First-principles data

compound	space group	case	functional	remark	ZPE-uncorrected E_bind(H_i–vacancy) with attraction taken as positive [eV]	energy released when the vacancy captures an interstitial H atom (positive if exothermic, with r²SCAN zero-point correction) [eV]
Ta4N3	I4/mmm	H bound to the N vacancy, energetically most favorable N site, H adjacent to 6 Ta	RPBE on rescaled r2SCAN geometries	not checked against measurements; a site further from the vacancy may bind it more	-0.05	-0.10